DFT results

Compound, Symmetry, Case, Theory, Result
La5Ga2, C2/c, -, r2SCAN, N(E) within ~0.4 eV of EF 1.055 states/eV per atom
Ta₅Al₃, #69, "Hf dopant on a Ta site (Hf_Ta) (14-fold site), 1 in every 20 substituted", r2SCAN, N(E) within ~0.4 eV of EF 0.480 states/eV per atom
ZrCoCu₂, #139, "neutral Co-on-Cu antisite defect (Co_Cu), 36-atom host supercell", HSE06, N(E) within ~0.4 eV of EF 0.240 states/eV per atom
NbW₂Mo, #216, -, HSE06, N(E) within ~0.4 eV of EF 0.390 states/eV per atom
LaCu₃Ge₂, #194, -, r2SCAN+D3(BJ)-ATM, N(E) within ~0.4 eV of EF 0.380 states/eV per atom
Ru9Zn7Sb8, Fm-3m, "In substituting for Zn (8-fold site), 1 in 7", HISS, N(E) within ~0.4 eV of EF 0.243 states/eV per atom
Mg₃Y₃AgZn₂, #157, "neutral Zn-on-Y antisite defect (Zn_Y), 27-atom host supercell", r2SCAN, N(E) within ~0.4 eV of EF 0.710 states/eV per atom
Ti₂VAu, #123, "Pt dopant on an Au site (Pt_Au), 1 in every 8 substituted", r2SCAN+rVV10, N(E) within ~0.4 eV of EF 1.073 states/eV per atom
Nb₆SnPb, #200, -, r2SCAN+rVV10, N(E) within ~0.4 eV of EF 1.102 states/eV per atom
WB (tungsten monoboride), #15, "Br dopant on a B site (Br_B), 1 in every 14 substituted", HISS, N(E) within ~0.4 eV of EF 0.259 states/eV per atom
CaY₂Cu, #123, "Au dopant on a Cu site (Au_Cu), 1 in every 8 substituted", LDA, N(E) within ~0.4 eV of EF 1.309 states/eV per atom
IrPt2NiAl4, Fmm2, -, PBEsol, N(E) within ~0.4 eV of EF 0.342 states/eV per atom
LaYMn₂Al₆, #225, -, WC, N(E) within ~0.4 eV of EF 0.386 states/eV per atom; ΔH_mix relative to LaMnAl₃ (Pm3̄m) and YMnAl₃ (Pm3̄m) 2.722 meV atom⁻¹
Pd₅Sn₇, #107, -, r2SCAN, N(E) within ~0.4 eV of EF 0.350 states/eV per atom
Th₅Pb₃, #193, -, HSE06, N(E) within ~0.4 eV of EF 0.542 states/eV per atom
A15 Nb3Al, Pm-3n, "Sb substituting for Al, 1 in 8", PBEsol, N(E) within ~0.4 eV of EF 1.221 states/eV per atom